At the TASK level, near-interfacial O_i defect in an a-SiO₂/a-InGaZnO₄ stack (depth 4.7 Å in a-InGaZnO₄ from interface 1, q = +2: 1 Ga, 1 In and 1 O neighbours, q = -2: 2 Ga and 2 In neighbours) (remark: one site in one model; a metastable level in HSE06; the glass itself may hold the carrier; includes a wider rearrangement of the stack; not converged with the cell's size; the same calculation in HSE06 missed its lab check) shows an E_t − E_v (-1/-2), a-InGaZnO₄ of 0.51 eV.